Calculated properties

amorphous InGaZnO4 of low density (5.24 g/cm³), In atom (bonded to 5 O at 2.02 to 2.57 Å), defect-free, quenched sample 1 by LAK on r2SCAN geometries (remark: such values missed their lab check, which had only other elements; a learned potential made the glass) -> quadrupole coupling C_Q of ¹¹⁵In 257 MHz